Crystal, Symmetry, expt., Functional, Remark, Formation energy from the elements [eV per atom]
Sc2AsSe, "R-3m, no. 166", -, LDA, -, -1.65
GaScInN3, "Imm2, no. 44", -, r2SCAN, -, -0.72
Cd3Zn2S5, "R3m, no. 160", -, r2SCAN+D3(BJ)-ATM, doubtful: it includes the strain energy of another functional's geometry, -0.89
K2CsSbO4, "I-4, no. 82", -, r2SCAN+D3(BJ), -, -1.69
LiAgAl2Se4, I-42m, -, PBEsol, -, -0.80
Ba2CuAuO4, "P4/mmm, no. 123", -, PBEsol+D3(BJ), doubtful: it includes the strain energy of another functional's geometry, -1.69
Ir3ZnGa2, "P4/mmm, no. 123", -, r2SCAN, -, -0.42
BaAu2GaGe, I-4m2, -, r2SCAN, -, -0.55
Sb2OSe2, C2/m, -, r2SCAN+D3(BJ), -, -0.66
BaAgBiSeS2, Pm, -, MS2, doubtful: it includes the strain energy of another functional's geometry, -0.93
Na2MgHgF6, "R3, no. 146", -, HSE06, doubtful: it includes the strain energy of another functional's geometry, -2.68
RbBiSTe, R3m, -, LDA, -, -0.81
YScO3, R3c, -, LDA, -, -3.92
VSn3S5Se3, "Pm, no. 6", -, vdW-DF-cx, doubtful: it includes the strain energy of another functional's geometry, -0.52
ZnAl2SnAs4, "I-42m, no. 121", -, HSE06, -, -0.44
cesium titanium(IV) chloride, "P-3m1, no. 164", Cs2TiCl6 (Fm-3m): formation enthalpy -1797 kJ/mol, r2SCAN, -, -2.15